Computed values

Rb3 Sb1 Se4 (Pnma) / r2SCAN+rVV10 / minimum Sb–Se interatomic distance 2.48 angstrom / minimum Rb–Se interatomic distance 3.32 angstrom
Bi2 Ge1 Po4 (R-3m) / r2SCAN+SOC / r2SCAN+SOC band gap 0.00 eV